First-principles data

| compound | space group | system | theory | remark | result |
|---|---|---|---|---|---|
| ZrNbN2 | P-6m2 | -0.5% biaxial strain in the (0001) plane | PBEsol | - | V/N 11 Å³ per atom |
| trigonal C2SiTi | P3m1, #156 | under biaxial strain of +1% in the (0001) plane | LDA | - | V/N 11 Å³ per atom |
| tetragonal CdSeSnTe | P4/nmm, #129 | - | rev-vdW-DF2 | - | density ρ 6.568 g/cm3; mean NN distance 2.967 Å; lattice parameter a 4.266 Å; c-axis lattice parameter 12.16 Å; mean distance d_avg of the 3 nearest atoms from the Cd site 2.985 Å |
| trigonal Al2Ga3In3N8 | P3m1, #156 | - | PBE | - | hole effective mass (harmonic mean over directions) 0.371 m_e |
| monoclinic In5N6Sc | Cm, #8 | - | PET-MAD-S 1.6 (machine-learned potential) | without LO-TO splitting | top zone-centre optical mode 600 1/cm |
| monoclinic MoNbO8Ti2 | C2/m, #12 | under biaxial strain of -3% in the (010) plane | r2SCAN | doubtful | V/N 11 Å³ per atom |
| tetragonal CS2Ti2 | I4/mmm, #139 | - | PBEsol | doubtful | mean density of states in a window of roughly ±0.2 eV centred on EF 0.233 states/eV per atom |
| niobium(IV) oxide | - | nanosheet | PET-MAD-S 1.6 (machine-learned potential) | - | lowest Γ-point phonon frequency excluding acoustic modes (imaginary reported as negative) 282.1 1/cm |